tetragonal Hg2 Sn1 Th1 (I4/mmm, no. 139) | r²SCAN | computed bandgap energy 0.00 eV